DFT results

Task: estimate the r2SCAN+rVV10 result for a surface Si atom (bonded to Cl and 2 Si, and to F of the adsorbate; 1.7 Å below the adsorbate-free surface's top heavy atom; one of 2 alike) beside reacted F2 (split into 2 × F (on Si)) on Si(100)-(2×1), with one Cl on each dimer atom (coverage 0.85 per nm²) (remark: other products may be lower).
Answer: d(Si–Cl) 2.06 angstrom, length of the Si–Si bond 2.37 angstrom and silicon–fluorine bond distance to the adsorbate 1.60 angstrom

Task: estimate the r2SCAN+rVV10 result for a Si atom (in ClSi; bonded to Cl, and to 3 Ru of the surface) of reacted SiH3Cl (split into ClSi (on Ru) and 3 × H (on Ru)) on uncovered (0001) face of ruthenium (adsorbate coverage of 0.99 per nm²) (remark: other products may be lower).
Answer: d(Si–Cl) 2.04 angstrom, d_min(Si_ads–Ru_surf) 2.33 angstrom, largest Si(adsorbate)–Ru(surface) bond distance 2.34 angstrom and vertical position with respect to the top non-H surface atom prior to adsorption 1.7 angstrom